Computed values

Crystal & Space group & System & Theory & Remark & Result \\
\hline
InGaZnO$_4$ (indium gallium zinc oxide) & P2/m & native Zn interstitial, row-ordered Ga/Zn, charge state +2, at the In site coordinated by 6 O (2.17–2.23 Å) & DFT-r2SCAN & metastable, as the same atoms form a lower defect & Bader charge of O (one atom 3.2 Å from the defect's centre) -1.32 e; Bader charge of O (one atom 3.3 Å from the defect's centre) -1.32 e; Bader charge of Zn (mean over 2 atoms 3.6 Å from the defect's centre) 1.32 e; Bader charge of Ga (one atom 3.7 Å from the defect's centre) 1.92 e; Bader charge of Zn (mean over 2 atoms 3.9 Å from the defect's centre) 1.33 e; Bader charge of Ga (one atom 3.9 Å from the defect's centre) 1.93 e \\
atomic H adsorbed on amorphous SiO2 with 4.1 Si-CH3 per nm² & - & surface coverage 0.69 /nm² & HSE06-D3//r2SCAN+rVV10 & not checked against measurements; one small patch, and a learned potential made the glass; at best metastable, as a reacted form is lower in r2SCAN+rVV10 & adsorption energy (negative if bound) -0.03 eV; adsorption energy (against half a free H2 molecule) 2.23 eV \\